Calculated properties

* rhombohedral Y2BiTe [R-3m], (11-20) surface plane, 10.9 Å thick film: HSE06 computed E_gap 0.0 eV
* orthorhombic Ni3Cu2Ga [Cmmm]: r²SCAN computed E_gap 0.0 eV
* Mg3Cd2BeS3Te3 [Cm]: rSCAN computed E_gap 1.9 eV
* cubic CrMnRuSb [F-43m], (1 1 0) surface plane, 4.3 Å thick film: PBEsol+SOC computed E_gap 0.0 eV
* CoPtCuAl5, (110)-cut slab, thickness of about 8 Å, with substitution of the outermost Al by In: HSE06 computed E_gap 0.0 eV
* monoclinic Sn2BN [P2_1/m]: MS0 computed E_gap 0.0 eV
* rhombohedral Ca4S3 [R-3m], (10-11) surface plane, 3.4 Å thick film: HSE06 computed E_gap 0.0 eV
* KBaBi, (11-20)-cut slab, ~12 Å thick: PBEsol computed E_gap 0.0 eV
* monoclinic SbAs2Se6 [C2/c], (1 1 0) surface plane, 15.8 Å thick film: HSE06 computed E_gap 0.0 eV
* trigonal Ni2In3 [P-3m1]: HSE06 computed E_gap 0.0 eV
* monoclinic FeTa2S6 [C2/m], 2D sheet, 2 ML: HSE06 (remark: doubtful) computed E_gap 0.4 eV
* trigonal Cs2NaMnH6 [P-3m1], (11-20) surface plane, 6.2 Å thick film: r²SCAN computed E_gap 0.6 eV
* monoclinic TaNbMo2Se8 [Cm]: rev-vdW-DF2 computed E_gap 0.0 eV
* rhombohedral Rh2ZnSn4 [R-3m]: r²SCAN computed E_gap 0.0 eV
* monoclinic CdHgZnS3 [P2_1], (1 0 0) surface plane, 6.0 Å thick film: LDA computed E_gap 1.7 eV
* monoclinic La2ScTiO6 [P2_1/c], (0 1 0) surface plane, 8.5 Å thick film: HSE06 computed E_gap 2.0 eV